{"formula": "In-Ga-Zn oxide (amorphous, 1:3:6 metal atomic ratio)", "case": "O atom (neighbours Zn at 1.86 Å (which has 4 O), Zn at 1.89 Å (3 O), Zn at 1.90 Å (4 O); 2.72 Å from the defect) at an O vacancy holding one H (charge 0; as H on metal; the missing O was bonded to 4 Zn; nearest metals Zn at 2.0 Å, Zn at 2.0 Å, Zn at 2.0 Å, Zn at 2.2 Å and Zn at 3.2 Å)", "xc": "HSE06 on r²SCAN geometries", "remark": "not checked against measurements; a learned potential made the glass; it may ionize in a larger cell; this form is never the stable one in HSE06", "contact hyperfine parameter for O-17 [MHz]": -35.6, "principal value of A(¹⁷O) with the smallest magnitude [MHz]": -26.5, "principal ¹⁷O hyperfine coupling constant of intermediate magnitude [MHz]": -27.0, "¹⁷O HFC tensor principal value of greatest magnitude [MHz]": -53.2}
{"formula": "α-quartz SiO2", "case": "C-C pair (CSi–CSi), charge +1, C1 symmetry, atom: the defect's C with the longer distance to its nearest O, with 3 O as neighbours", "xc": "r²SCAN", "on-site force constant along the stiffest axis (all other atoms fixed) [eV/Å²]": 78.4, "intermediate principal value of the onsite force-constant tensor Φ_ii (all other atoms clamped) [eV/Å²]": 71.8, "on-site IFC (softest axis, other atoms fixed) [eV/Å²]": 20.2}
{"formula": "amorphous In-Ga-Zn oxide (In:Ga:Zn = 1:3:2)", "case": "O atom (bonded to 1 In, 1 Ga and 2 Zn at 1.86 to 2.25 Å), defect-free, quenched sample 7", "xc": "HSE06 on r²SCAN geometries", "remark": "such values missed their lab check; a learned potential made the glass", "¹⁷O quadrupole coupling C_Q (eQV_zz/h) [MHz]": 3.44}
{"formula": "cleavage of the Y–O bond of the yttrium silicate cluster model Y(OH)2(H2O)-OSi(OH)3 by OH⁻ in water", "case": "reactants plus 3 explicit H2O, etchant conc. 1 M, hydrolysis route", "xc": "ωB97M-V/SMD//B3LYP-D4", "remark": "this method missed its lab check; includes the metal's uptake of water; the metal may hold too few waters; forms with a further bridge, which can be much lower, were left out", "reactant complex (RC) electronic energy relative to infinitely separated reactants [kJ mol⁻¹]": -143.3, "electronic energy change from isolated reactants to the transition state for yttrium–oxygen bond cleavage [kJ mol⁻¹]": -106.7, "electronic energy of the exit-channel complex relative to the separated-reactant asymptote [kJ mol⁻¹]": -109.1}
{"formula": "unsupported 5-cation-layer Hf0.5Zr0.5O2 (-111) slab cleaved from the monoclinic P21/c phase", "case": "alternating Hf and Zr planes, 4 O replaced by NH per 44 Å² cell on each surface", "xc": "r²SCAN+rVV10", "remark": "not checked against measurements; sensitive to the arrangement of H", "unsigned vacuum potential jump ΔV_vac between opposite faces [eV]": 0.43, "Δ(E_vac − E_VBM) relative to the bare film (bulk VBM, mean of the two faces) [eV]": -2.01}
{"formula": "the gas-phase ligand exchange WCl6 + AlH3 → WHCl5 + AlH2Cl", "xc": "transition-state theory with Eckart tunneling on ωB97M-V//ωB97X-D3(BJ)", "remark": "not checked against measurements; part of the path wasn't followed, so the barrier may be higher", "log10(k_∞/k_coll) at 100 °C": -5.1, "log10(k_∞/k_coll) at 200 °C": -4.7, "log10(k_∞/k_coll) at 300 °C": -4.4, "log10(k_∞/k_coll) at 400 °C": -4.2}
{"formula": "breaking of the B–F bond in aqueous [B(OH)2F-F]⁻ by the OH⁻ ion", "case": "reactants plus 3 explicit H2O, etchant conc. 1 M, dissociative mechanism", "xc": "PBE0-D3(BJ)/SMD//B3LYP-D4", "remark": "this method missed its lab check; continuum solvation is poor at so high a charge", "overall free-energy barrier ΔG‡ (25 °C, largest climb from the reactants or any earlier minimum) [kJ mol⁻¹]": 75.1, "decadic logarithm of the Eyring–Polanyi rate per bond in s⁻¹ at 25 °C with etchant at 1 mol dm⁻³": -0.4}
{"formula": "polar o-ZrO2 with 3.12% of the cations replaced by Ca and 1.56% of the O sites left vacant as compensation", "case": "+1% biaxially strained (111) film, disorder represented by a single Zr31CaO63 SQS, concerted polarization flip along the tetragonal pathway", "xc": "PBEsol", "remark": "the same calculation in r2SCAN+rVV10 missed its lab check; real films switch at far lower fields", "intrinsic coercive field from the maximum slope of the switching path, forward [MV/cm]": 7.4, "intrinsic coercive field for backward switching, from the steepest slope of the energy path [MV/cm]": 5.2}
{"formula": "an isolated pair of neutral Al and Fe atoms", "case": "lowest electronic state found, relative to the separate atoms", "xc": "scalar-relativistic PBE0", "remark": "not checked against measurements", "interatomic potential energy U(r) at r = 0.15 Å [eV]": 11425.6, "interatomic potential energy U(r) at r = 0.2 Å [eV]": 6527.0, "interatomic potential energy U(r) at r = 0.25 Å [eV]": 4155.3, "interatomic potential energy U(r) at r = 0.3 Å [eV]": 2760.6, "interatomic potential energy U(r) at r = 0.35 Å [eV]": 1858.5, "interatomic potential energy U(r) at r = 0.4 Å [eV]": 1291.2}
{"formula": "hydroxylated m-ZrO2(-111) (4.5 bridging OH nm⁻²)", "case": "reaction O-H* + O-Hf(NEtMe)3* → (O)2Hf(NEtMe)2* + HNEtMe (later ligand exchange; following O-H* + Hf(NEtMe)4 → O-Hf(NEtMe)3* + HNEtMe; the grafted Hf is bonded to two O of the surface), 1.33 nm² surface cell", "xc": "RPBE//r²SCAN+rVV10", "remark": "r2SCAN+rVV10 missed its lab check on barriers; other bonds change too", "maximum uphill energy along the full pathway through desorption, from any state to any later one [eV]": 0.69}
{"formula": "SiH2(OH)-GeH3 + H2O2 reaction in water (Si–Ge bond oxidation, cluster model of SiGe)", "case": "stepwise oxidation mechanism, 3 additional explicit waters, etchant concentration 1 mol/L", "xc": "ωB97M-V/SMD//B3LYP-D4", "remark": "this method missed its lab check; the change with temperature is unreliable; ωB97M-V's barriers for Ge and SiGe are far above those from measured etch rates", "overall free-energy barrier ΔG‡ (80 °C, largest climb from the reactants or any earlier minimum) [kJ mol⁻¹]": 99.4, "decadic logarithm of the Eyring–Polanyi rate per bond in s⁻¹ at 80 °C with etchant at 1 mol dm⁻³": -1.8}
{"formula": "oxygen interstitial (O_i) in amorphous In-Zn oxide with In:Zn = 1:3", "case": "site average", "xc": "HSE06 (relaxed in HSE06)", "remark": "a learned potential made the glass; not checked against measurements, and a related check on crystals missed", "(-1/0) defect level below the bottom of the conduction band [eV]": 0.14, "(-2/-1) defect level below the bottom of the conduction band [eV]": 0.98, "(-2/0) defect level above the top of the valence band [eV]": 1.53, "(-1/0) defect level above the top of the valence band [eV]": 1.97, "(-2/-1) defect level above the top of the valence band [eV]": 1.12}
{"formula": "clean W(110)", "case": "C atom (bonded to H and 2 C, and to 2 W of the surface; one of 2 alike) of intact adsorbed pyrrole, surface coverage 0.88 nm⁻²", "xc": "r²SCAN ΔSCF on r²SCAN+rVV10 geometries", "remark": "its lab check passed, but had no case like this", "C 1s binding energy (referenced to the Fermi level, calibrated to one measured line) [eV]": 284.31}
{"formula": "Mg-doped rocksalt ZnO with 50% of the cation sites substituted", "case": "fully relaxed, single Zn24Mg24O48 SQS", "xc": "r²SCAN", "remark": "the same calculation in r2SCAN+rVV10 missed its lab check", "energy referenced to the wurtzite polymorph [meV per formula unit]": -13.5}
{"formula": "tetragonal P42/nmc Hf0.5Zr0.5O2 with Mg substituting 6.25% of the cation sites and charge-compensating vacancies on 3.12% of the O sites", "case": "coherent with the (001) plane of the polar phase at +2% biaxial strain, in its own most stable orientation, one SQS supercell (Hf15Zr15Mg2O62)", "xc": "r²SCAN+rVV10", "remark": "the tetragonal cell is distorted, and is tetragonal only on average", "effective coordination number of O": 3.2, "mean bond length around O [angstrom]": 2.137}
{"formula": "amorphous InGaZnO4 with a low mass density of 5.24 g cm⁻³", "case": "O atom (neighbours Ga at 1.85 Å (which has 4 O), Ga at 2.12 Å (4 O), In at 2.17 Å (6 O), In at 2.30 Å (6 O); 2.81 Å from the defect) at an O vacancy holding one H (charge -1; as H on metal; the missing O was bonded to 2 Ga and 1 Zn; nearest metals Zn at 1.5 Å, Ga at 1.7 Å, Ga at 2.1 Å, In at 3.3 Å and In at 3.8 Å)", "xc": "HSE06 on r²SCAN geometries", "remark": "such values missed their lab check; a learned potential made the glass; metals trap two of the electrons, and in HSE06 such forms are almost never as stable as charge +1", "¹⁷O quadrupole coupling C_Q (eQV_zz/h) [MHz]": -2.11, "electric field gradient asymmetry parameter": 0.49}
{"formula": "a single N adatom on Ru(0001)", "xc": "RPBE", "remark": "not checked against measurements", "E_ad, free-atom reference (negative for exothermic adsorption) [eV]": -5.905}
{"formula": "H-covered Si(001)-2×1, strained by −3.0% in its plane", "case": "reaction H* + H* → H2(g) (recombinative desorption) with one atom from each of two neighbouring top atoms that aren't dimerised (SiH-H and SiH-H), 2.22 nm² cell", "xc": "ωB97M-V//r²SCAN+rVV10 with a CCSD(T) cluster correction", "remark": "r2SCAN+rVV10 missed its lab check on barriers; a lower path may exist", "activation energy E_a [eV]": 2.97, "reverse barrier from the adsorbed products [eV]": 2.82}
{"formula": "amorphous ternary oxide containing indium and zinc in a mole ratio of 1 to 2", "case": "In atom (neighbours O at 2.08, 2.14, 2.15, 2.15 and 2.27 Å; nearest metal Zn at 3.05 Å; 4.98 Å from the defect) at an O vacancy (charge +1; the missing O was bonded to 1 In and 2 Zn; nearest metals Zn at 1.9 Å, In at 2.0 Å, Zn at 2.9 Å, Zn at 3.3 Å and Zn at 3.4 Å)", "xc": "r²SCAN", "remark": "a learned potential made the glass; it may ionize in a larger cell; this form is never the stable one in HSE06", "site-projected s spin magnetisation (PAW sphere) [electrons]": 0.002, "spin-up minus spin-down p occupancy of the atom's PAW sphere [electrons]": 0.001, "d-projected spin population within the atomic PAW sphere [electrons]": 0.000}
{"formula": "clean Mo(110)", "case": "surface Mo atom (bonded to H and 10 Mo; level with the adsorbate-free surface's top heavy atom; one of 2 alike) beside reacted B2H6 (split into B2H5 (on Mo) and H (on Mo)), surface coverage 0.89 nm⁻²", "xc": "PBEsol ΔSCF on r²SCAN+rVV10 geometries", "remark": "its lab check passed, but had no case like this; other products may be lower", "Mo 3d5/2 binding energy (referenced to the Fermi level, calibrated to one measured line) [eV]": 227.72, "ΔE_B(Mo 3d5/2) relative to the substrate line [eV]": -0.18}
{"formula": "second intermediate in Ta–O bond cleavage of TaO(OH)2-OTaO(OH)2 (Ta2O5 cluster model) by HF in water", "case": "3 further explicit waters, etchant at 1 mol/L, a path on which the metal first binds the new group; at this point: with the bond whole and a new group other than water on the metal", "xc": "B3LYP-D4/C-PCM", "distance between the central Ta and the leaving O [angstrom]": 2.142, "tantalum–fluorine distance in the new bond [angstrom]": 1.970, "angle between the newly formed bond and the leaving-group bond [deg]": 83}
{"formula": "glassy Al3O3N", "case": "one Ar atom, at one cell's bottleneck, in a ring of 7 Al, 2 N and 5 O atoms, centred 0.81 Å from the nearest atom of the undisturbed glass, closest contact Ar to Al 2.39 Å, at the transition state", "xc": "r²SCAN+rVV10", "remark": "a learned potential made the glass; bonds of the glass change; a lower path may be missing", "highest harmonic frequency of the guest (host atoms fixed) [cm⁻¹]": 330, "harmonic vibrational frequency of the guest's 2nd highest mode with the glass atoms frozen [cm⁻¹]": 200}
{"formula": "gaseous tBu-dad", "case": "name: 1,4-di-tert-butyl-1,4-diazabutadiene", "xc": "B2GP-PLYP-D3(BJ)//ωB97X-D3(BJ)", "remark": "the ion is at best metastable", "adiabatic ionization energy [eV]": 8.38}
{"formula": "zinc-blende InP", "sg": "F-43m", "case": "Se on P's site, charge +1, no free-carrier scattering, 1e20 defects/cm³", "xc": "PBEsol (partly with r²SCAN force constants) + T-matrix and Boltzmann transport", "remark": "the same calculation in r2SCAN missed its lab check on dopants that give free carriers; the defect's scattering is probably a little low", "average rate of phonon scattering by defects at 0.5 THz [ns⁻¹]": 0.018, "average rate of phonon scattering by defects at 1 THz [ns⁻¹]": 0.67, "average rate of phonon scattering by defects at 1.5 THz [ns⁻¹]": 17, "average rate of phonon scattering by defects at 2 THz [ns⁻¹]": 19, "average rate of phonon scattering by defects at 3 THz [ns⁻¹]": 3.7}